DFT results

According to HSE06 ΔSCF on r2SCAN geometries, a Ga atom (neighbours O at 1.90, 1.94, 1.98 and 1.98 Å; H at 1.61 Å; nearest metal In at 2.97 Å; 1.61 Å from the defect) at an O vacancy holding one H (charge -1; as H on metal; the missing O was bonded to 2 In, 1 Ga and 1 Zn; nearest metals In at 2.1 Å, Ga at 2.1 Å, Zn at 2.2 Å, In at 2.3 Å and Zn at 3.3 Å) in InGaZnO4 in the amorphous state (remark: not checked against measurements; a learned potential made the glass; it may ionize in a larger cell; metals trap two of the electrons, and in HSE06 such forms are almost never as stable as charge +1; without the cell's charged background, about 0.2 eV higher per unit of positive charge) has a Ga 2p BE shift vs. mean Ga BE of the defect-free film of 0.20 eV.

At the r2SCAN-D4//PBE0-D3(BJ) level, the gas-phase reaction Ir(iPr-amd)(C2H4)2 + H2 → IrH(C2H4)2 + HiPr-amd (iPr-amd: N,N'-diisopropylacetamidinato) (remark: not checked against measurements) shows a ΔH_298K for the reaction of 102.6 kJ/mol.

At the LAK on r2SCAN geometries level, an O atom (bonded to 1 In, 1 Ga and 1 Zn; to 1 In, 1 Ga and 2 Zn without the defect; 2.53 Å from the defect) at an O vacancy holding one H (charge +1; as H on metal; the missing O was bonded to 2 In, 1 Ga and 1 Zn; nearest metals In at 2.1 Å, In at 2.2 Å, Ga at 2.2 Å, Zn at 2.6 Å and Zn at 3.6 Å) in amorphous In-Ga-Zn-O (In:Ga:Zn = 1:3:2) (remark: such values missed their lab check; a learned potential made the glass) shows a C_Q (e²qQ/h) of ¹⁷O of 3.95 MHz.

According to r2SCAN + T-matrix and Boltzmann transport, Rh on Mg's site in MgO [Fm-3m] (charge +1, no free-carrier scattering, 1e20 defects/cm³) (remark: this method missed its lab check on dopants that give free carriers; the defect's scattering is probably a little low) has a phononic thermal conductivity kph at 200 K of 60.8 W m-1 K-1, a phononic thermal conductivity kph at 400 K of 31.8 W m-1 K-1 and a phononic thermal conductivity kph at 600 K of 21.0 W m-1 K-1.

According to HSE06-D3(BJ)//r2SCAN+rVV10, the etch step (*O)2(*S)SiF + H2O(g) → (*O)2SiF(OH) + *SH (H2O breaking the Si-S back bond; S in place of one of the site's O neighbours) on α-cristobalite SiO2(101) slab terminated by 4.9 single Si–OH groups per nm² of surface (1.63 nm² slab model) (remark: not checked against measurements) has a reactant adsorption energy (negative if bound) of -0.59 eV, an E(product) − E(separated reactants) of 0.40 eV and a relative energy of the product at the best site found (separated reactants as zero) of 0.21 eV.

According to harmonic transition-state theory on optB88-vdW//rev-vdW-DF2, the reaction Ti(CH3CH(CH3)O)2(NH)* → Ti(CH3CH(CH3)O)2N* + H* on N/Ti-terminated TiN(100) (remark: the same calculation in rev-vdW-DF2 missed its lab check on barriers) has a log₁₀ of the forward rate constant kf (s⁻¹) at 200 °C of -0.4, a log₁₀ of the forward rate constant kf (s⁻¹) at 300 °C of 1.7, a log₁₀ of the forward rate constant kf (s⁻¹) at 400 °C of 3.3 and a common logarithm of the rate constant of the back reaction in s⁻¹ per site, at 300 °C and unit coverages of 7.0.

At the r2SCAN+rVV10 level, MoO2Cl2 adsorbed on a full inhibitor layer of trimethoxy(propyl)silane (bound by Si(nPr)(OMe)3 → SiC6H15O3* + ½ H2; 1.9 per nm²), less one molecule per cell, on bare Ru(0001) slab (slab cell with a surface area of 1.57 nm²) (remark: not checked against measurements) shows a ΔE_ads for the molecularly adsorbed state (negative = stable) of -3.42 eV.

According to rev-vdW-DF2 with HSE06 band edges, an Ir_Ge center in Ge (germanium) (μi = μi(pure element) for every species) (remark: an unsure finite-size correction; not checked against measurements) has a formation energy with the Fermi level at midgap of 0.86 eV and an equilibrium charge state for a mid-gap Fermi level of 0.00 e.

At the TASK on r2SCAN geometries level, hexagonal SiC (4H, P6₃mc) with 3.0×10²¹ In atoms/cm³ occupying 6.25% of the C positions (neutral dopant in a periodic supercell, hexagonal site with 4 Si neighbors, undoped r2SCAN lattice parameters, 3m site symmetry, without SOC) (remark: not checked against measurements; another form is close in energy, and other methods may prefer it; one dopant per cell can't show mixed charge states) shows a host-band free-carrier density normalised to the dopant density of 0.00.

At the LAK on r2SCAN geometries level, an O atom (bonded to 2 Ga and 2 Zn; 2.86 Å from the defect) at an O vacancy holding two H (charge 0; as two H on metals; the missing O was bonded to 3 In and 1 Ga; nearest metals Ga at 1.9 Å, In at 2.3 Å, In at 2.6 Å, In at 2.6 Å and Ga at 3.3 Å) in amorphous In-Ga-Zn-O (In:Ga:Zn = 2:1:2) (remark: such values missed their lab check; a learned potential made the glass) shows a C_Q (e²qQ/h) of ¹⁷O of 2.27 MHz.

According to PBE0-D3(BJ), gaseous NiCp(allyl) has a dipole moment of 0.60 D, a HOMO energy level of -5.54 eV, a computed H-L gap of 4.66 eV, a zero-point energy (ZPE) of 407.2 kJ/mol, a standard entropy S° at 298 K of 379 J/(mol K) and a harmonic wavenumber of the most intense infrared absorption of 802 1/cm.

At the HSE level, oxygen vacancy near the GeO2/Ge(001) interface (site in the amorphous GeO2 film, 2.5 Å off interface 2, CN = 2 (Ge)) (remark: one site in one model; this method missed its lab check) shows an isotropic 73Ge hyperfine parameter at the most spin-polarized atom in charge state -1 of -579.1 MHz.

According to r²SCAN, O at the Mo(001)/TiN(001) coincidence interface (area per solute 0.79 nm², supercell with 8:9 surface cells, rotation angle 45°, in-plane strains in TiN of -0.7% and -0.7%) (remark: not checked against measurements; an idealized interface, with no sites tried inside the TiN) has a lowest segregation energy, referenced to an interstitial site in bulk Mo (negative values favour segregation) of -2.67 eV.

At the GGA-PBEsol level, a (110) MgO/BeO superlattice in the rock-salt structure (period of 4 + 2 cation layers, stress-free P21 structure, a ≤ b in pseudocubic notation) (remark: not checked against measurements) shows a polar displacement parallel to a averaged over magnesium sites of 0.000 Å, a mean Mg polar displacement along the b axis of 0.000 Å, a c component of the average Mg polar displacement of 0.169 Å and a formal-charge ionic polarization of 47.4 μC/cm2.

At the DFT-LDA level, Li/Ga co-substituted wurtzite ZnO with cation-site fractions of 4.17% Li and 4.17% Ga (σ = 0, monodomain, single SQS configuration, Zn44Li2Ga2O48) (remark: the same calculation in r2SCAN+rVV10 missed its lab check) shows a piezoelectric charge coefficient (d33) of 11.8 pm/V, a piezoelectric charge coefficient (d31) of -5.9 pm/V, a piezoelectric charge coefficient (d15) of -13.7 pm/V and a substrate-clamped piezoelectric response d33,f along c of 5.74 pm/V.

At the CCSD(T)//ωB97X-D3(BJ) level, the gas-phase electron-impact dissociative ionization WO(NH2) + e⁻ → O⁺ + W(NH2) + 2e⁻ (remark: not checked against measurements; a ground state's spin is unsure) shows a 0 K thermochemical threshold energy of 20.87 eV.

According to harmonic transition-state theory on RPBE//rev-vdW-DF2, the WF2* + H* → WF* + HF* step on the (110) surface of W (remark: only an estimate, as no saddle converged) has a 200 °C forward rate constant per site at unit coverages, log10(k/s⁻¹) of -4.1, a 300 °C forward rate constant per site at unit coverages, log10(k/s⁻¹) of -0.9, a 400 °C forward rate constant per site at unit coverages, log10(k/s⁻¹) of 1.3 and a common logarithm of the rate constant of the back reaction in s⁻¹ per site, at 300 °C and unit coverages of 10.7.

According to r2SCAN-D4//ωB97X-D3(BJ), the gas-phase dissociative ionization e⁻ + CHF=CH → C2HF + H⁺ + 2 e⁻ (parent molecule: 2-fluorovinyl radical) (remark: not checked against measurements) has a 0 K thermochemical threshold energy of 15.92 eV.

According to ωB97X-D3(BJ), gaseous In(allyl)Me⁺ (singlet, cation of: (allyl)(methyl)indium) has a q_Hirshfeld(In) of 0.90 e, a Hirshfeld fragment charge q(allyl) of 0.09 e and a Hirshfeld charge of the methyl ligand of 0.02 e.

According to PBE0-D3(BJ)//ωB97X-D3(BJ), PtS⁺ formation from gas-phase PtS2 (e⁻ + PtS2 → PtS⁺ + S + 2e⁻) (remark: not checked against measurements) has a 0 K thermochemical threshold energy of 12.67 eV.

According to r2SCAN+rVV10, clean p(2×2) Si(100) with tilted (buckled) surface dimers and adsorbed NH3 (molecular adsorption, coverage 0.85 nm⁻²) has a shortest bond length between an N atom of the adsorbate and an Si atom of the surface of 1.95 Å and a largest Δd(N-H) on adsorption of 0.008 Å.

According to ωB97M-V//ωB97X-D3(BJ), the gas-phase dissociation NHtBu⁻ → tBu⁻ + NH (parent molecule: tert-butylaminyl radical) (remark: not checked against measurements) has a dissociation energy at 0 K of 4.17 eV.

According to GGA-PBEsol, rhombohedral CsGa7 [No. 166] (after r2SCAN structural relaxation) has an areal ballistic conductance for transport normal to the (0001) plane of 0.0693 ×10¹⁵ S/m², an areal ballistic conductance for transport normal to the (10-10) plane of 0.203 ×10¹⁵ S/m², an areal ballistic conductance for transport normal to the (11-20) plane of 0.204 ×10¹⁵ S/m² and an areal ballistic conductance for transport normal to the (10-11) plane of 0.200 ×10¹⁵ S/m².

At the detailed balance with unit sticking on rev-vdW-DF2 level, BH3_ads on molybdenum (321) (remark: this method missed its lab check on binding energies) shows a log10 of the desorption rate constant in s⁻¹ at 200 °C of -14.2, a log10 of the desorption rate constant in s⁻¹ at 300 °C of -8.9 and a log10 of the desorption rate constant in s⁻¹ at 400 °C of -5.1.

According to optB88-vdW//r2SCAN+rVV10, the reaction [C6H5S]* + HfCp(NMe2)3 → NMe2* + [C6H5S]Hf(C5H5)(NMe2)2 (HfCp(NMe2)3 = (cyclopentadienyl)tris(dimethylamido)hafnium) at a full inhibitor layer of benzenethiol (bound by PhSH + NH2* → C6H5S* + NH3; 3.4 per nm²), less one molecule per cell, on non-crystalline Si3N4 with 4.3 surface NH2 and 4.3 surface NH per square nanometer (slab cell with a surface area of 1.16 nm²) (remark: not checked against measurements; from a constrained structure, not a true saddle; its edge-sharing tetrahedra may be unusually reactive; one patch of a glass that a learned potential made; the slab has a lower form) has an apparent barrier (transition state vs. separated reactants) of 3.03 eV and a ΔE‡ (from the adsorbed state) of 4.17 eV.

At the HSE06 on r2SCAN geometries level, a Zn atom (bonded to 4 O; 2.25 Å from the defect) at an O vacancy (charge +2; the missing O was bonded to 2 In and 2 Zn; nearest metals In at 2.2 Å, Zn at 2.2 Å, Zn at 2.2 Å, In at 2.3 Å and Zn at 3.6 Å) in amorphous In-Ga-Zn-O (In:Ga:Zn = 5:1:6) (remark: such values missed their lab check; a learned potential made the glass; includes a lasting rearrangement of the glass) shows a ⁶⁷Zn quadrupole coupling C_Q (eQV_zz/h) of 21.6 MHz.

At the ωB97M-V//ωB97X-D3(BJ) level, gaseous Hf(NH2)(NMe2)2 (name: amidobis(dimethylamido)hafnium) (remark: not checked against measurements) shows a vertical ionisation energy (VIE) of 5.56 eV, an IP_ad of 5.41 eV, an adiabatic electron affinity Eea of 0.17 eV and a vertical photodetachment energy of the anion of 0.34 eV.

At the PBE0-D3(BJ)//ωB97X-D3(BJ) level, the gas-phase dissociative electron attachment e⁻ + RhCp(C2H4)(CO) → RhCp(CO)⁻ + C2H4 (remark: not checked against measurements) shows a 0 K thermochemical threshold energy of 0.56 eV.

At the PBE0-D3(BJ)/SMD//B3LYP-D4 with no outer waters level, the aqueous conversion of [Zr(HPO4)(H2PO4)(OH)(H2O)4] (pentagonal bipyramidal, singlet, ligand bound by 2 phosphoryl O, protonated at phosphoryl O ×3) to [Zr(HPO4)(H2PO4)(OH)(H2O)3] (pentagonal bipyramidal, singlet, ligand bound by 3 phosphoryl O, protonated at phosphoryl O ×3) (balanced by liquid water; ligand, in any protonation state: phosphate) (remark: not checked against measurements) shows a ΔG⦵ at 25 °C of -15.7 kJ/mol.

At the HSE level, a C_i center in β-gallium oxide (net magnetization 1 μB (q = +3), 0 μB (q = +2), metastable geometry for q = +3) (remark: one charge is never the lowest (negative U); one vibration describes it poorly; such values missed their lab check) shows a Huang–Rhys factor in charge state +3, starting from the geometry of charge state +2 of 45, an effective phonon energy at charge +3, +3/+2 configuration coordinate of 32 meV, a Huang–Rhys factor in charge state +2, starting from the geometry of charge state +3 of 49 and an effective phonon energy at charge +2, +3/+2 configuration coordinate of 45 meV.

According to optB88-vdW//r2SCAN+rVV10, the reaction O-[C4H12NSi]* + Hf(NMe2)4 → O-Hf(NMe2)3* + [C4H12NSi]NMe2* (Hf(NMe2)4 = tetrakis(dimethylamido)hafnium) at a full inhibitor layer of bis(dimethylamino)dimethylsilane (bound by SiMe2(NMe2)2 + H* → SiC4H12N* + C2H7N; 2.3 per nm²), less one molecule per cell, on hydroxylated m-ZrO2(-111) slab carrying 4.5 bridging OH per nm² (slab cell with a surface area of 1.33 nm²) (remark: not checked against measurements) has an energy change of reaction from isolated reactants to adsorbed products of 0.22 eV.

According to r2SCAN+rVV10, the Ruddlesden-Popper phase Sr2ZrO4 (stress σ = 0) (remark: not checked against measurements) has an energy relative to 1 perovskite SrZrO3 + 1 rock-salt SrO of 139.7 meV per formula unit.